crystal, space group, method, remark, result
monoclinic CsTi3O6, "C2/m, no. 12", DFT-r2SCAN, the magnetic order is undecided, largest atomic moment 0.26 μB; magnetisation 0.08 T; size of the spin polarisation at Fermi level 100 %; lead of parallel spins over the best other order 0.0 meV per magnetic atom
monoclinic Ni11Mn3O16, "C2/m, no. 12", r2SCAN+U, -, largest atomic moment 4.17 μB; magnetisation 0.36 T; lead of parallel spins over the best other order -89 meV per magnetic atom